First-principles data

zinc-blende BP (F-43m) was studied in r2SCAN+D3(BJ), where its theoretical electronic band gap equals 1.4 eV. In experiments on it, the band gap is 2.1 eV (indirect).
YLuTaNbO8 (P2) was studied in DFT (PBE), where its ΔEf equals -3.2 eV/atom.
Within EAM (force field), Al5Cu2Ni2Pt (P3m1) (remark: without LO-TO splitting) is found to have a highest Γ-point phonon frequency of 328 cm-1.
A sheet of Sb4SeTe5 (C2/m) (1 layer) was studied in r2SCAN+D3(BJ), where its cleavage energy Ecl equals 0.3 J m-2.
The (010) surface of PtPdGeSi (P21/m) (3.6 Å film) was studied in r2SCAN meta-GGA, where its theoretical electronic band gap equals 0.0 eV.
A 2D sheet of PbSiAsSb (R3m) (1 layer) was studied in rev-vdW-DF2, where its cleavage energy Ecl equals 0.2 J m-2.
Within DFT (PBEsol), a 2D sheet of WTaS2Se2 (Pm) (1 layer) (remark: doubtful: it includes the strain energy of another functional's geometry) is found to have a ΔEf of -0.9 eV/atom.
Within DFT (PBE), In4Au3AgN4I4 (C2) is found to have a mean atomic volume of 25 Å³ per atom.